Compound; Symmetry; Functional; Electron-phonon resistivity at 300 K [μΩ·cm]
tetragonal TlPd₅As; #123; r2SCAN meta-GGA; 15
tetragonal Sn₃NiBa; #107; PBEsol+SOC; 20
tetragonal Cu₂PSe₄; #121; r2SCAN meta-GGA; 110
monoclinic W₃Ta; #10; PBEsol+SOC; 5